Computed values

Q: What does r2SCAN meta-GGA give for As2Ni6P4Sr3 (No. 71)?
A: The width of the hyperbolic frequency range is 0.00 eV and the average interband ε₂ between 800 and 2500 nm is 25.

Task: estimate the r2SCAN meta-GGA result for N14P8Sr (No. 63).
Answer: elastic tensor component C44 55.6 GPa, elastic tensor component C55 54.2 GPa and elastic tensor component C66 100 GPa